## diamond cubic Si, substitutional tungsten atom, charge 0, spin 1, about Td symmetry, nucleus: Si with 4 Si at 2.36 Å, 4.53 Å from the atom with the most spin, mean of 12 alike
PBEsol on HSE06 geometries results
remark: the isotropic part lacks core polarization
²⁹Si isotropic hyperfine coupling constant: 0.89 MHz
anisotropic ²⁹Si hyperfine constant b (A∥ = a + 2b): -0.17 MHz